DFT-PBE gives Br2Cs2I4Sn in No. 139 a volume of 44 Å³/atom.